DFT results

formula	symmetry	case	theory	remark	E$_{vac}$ − E$_{VBM}$ [eV]	measured
ordered Mg$_{0.5}$Zn$_{0.5}$S$_{0.25}$Te$_{0.75}$	Cm	(010) surface, 6.4 Å thick film	GGA-PBE	-	5.50	-
tin sulfide SnS$_{2}$	I$\bar{4}$2d	(110) surface, 10.8 Å thick film	PBE0@PBE	-	7.74	SnS2 (P-3m1): ionisation energy = 6.54 eV
ordered Mg$_{0.5}$Zn$_{0.5}$O	R$\bar{3}$m	(10$\bar{1}$0) surface, 4.4 Å thick film	PBE+D3	-	4.11	-
ordered W$_{0.5}$Mo$_{0.5}$Te$_{2}$	C2/m	freestanding sheet, 3L	HSE06@PBE	-	4.71	-
GaAlN2	P-4m2	(100) surface, 7.9 Å film	PBE0@PBE	-	6.86	-
gallium phosphide GaP	-	(110)-oriented film, roughly 10 angstroms thick	PBE+D3(BJ)	-	5.28	-
MoSiC$_{2}$	P6$_{3}$mc	(11$\bar{2}$0) surface, 6.1 Å thick film	LDA	-	5.02	-
chalcopyrite GaAgS$_{2}$	I$\bar{4}$2d	(110) surface, 6.1 Å thick film	PBE0@PBE	-	7.21	-
3R-MoSSe	R3m	sheet, 1 layer	PBE+rVV10L	doubtful	6.03	-
lithium copper chloride LiCuCl$_{2}$	P3m1	(11$\bar{2}$0) surface, 3.9 Å thick film	PBEsol+D3(BJ)	-	4.36	-
Al$_{3}$Sb$_{2}$P	I$\bar{4}$m2	(100) surface, 8.5 Å thick film	HSE06	-	5.29	-
1T-SnSe2	P-3m1	sheet, 2 layers	PBE+D3(BJ)	-	5.93	-
AlCl3	C2/m	2D slab, 3-layer stack	PBE+D3(BJ)	-	7.78	-
barium silver tin sulfide BaAg$_{2}$SnS$_{4}$	I222	(010) surface, 7.1 Å thick film	r²SCAN	-	5.93	-
Sn2GeSeTe2	P3m1	(11-20) surface, 6.5 Å film	GGA-PBE	-	4.69	-
Sc2AlN3	P-3m1	(10-10) surface, 5.4 Å film	LDA	-	5.12	-